Computed values

| crystal | symmetry | functional | formation enthalpy [eV/atom] |
|---|---|---|---|
| Ir2Ga2Si | Pbcn | r2SCAN | -0.6 |
| NiMo17S36 | Amm2, orthorhombic | HSE06+D3 | -0.9 |
| VNiPt2 | I4/mmm, tetragonal | r2SCAN | -0.5 |
| Sr5Bi2Sb2 | Cmce | r2SCAN+rVV10 | -1.2 |
| TbLu3Br6 | C2/m, monoclinic | r2SCAN+rVV10 | -1.7 |
| Pb2LaCl2F5 | C2/m, monoclinic | r2SCAN+rVV10 | -3.0 |
| AcW2Si2C | P4/mmm, tetragonal | r2SCAN | -0.3 |
| BaTe3 (barium tritelluride) | P-421m, tetragonal | r2SCAN+rVV10 | -1.1 |